Simulation summary

r2SCAN on HSE06 geometries gives an oxygen–tin divacancy (V_O–V_Sn) in rutile tin dioxide (charge -1, spin 1/2, about C1 symmetry, nucleus: Sn with 6 O at 1.93 to 2.13 Å, 2.09 Å from the atom with the most spin) (remark: the isotropic part lacks core polarization) an isotropic ¹¹⁹Sn hyperfine coupling constant A_iso of 179 MHz and an anisotropic ¹¹⁹Sn hyperfine coupling constant b (A∥ = a + 2b) of 6.21 MHz.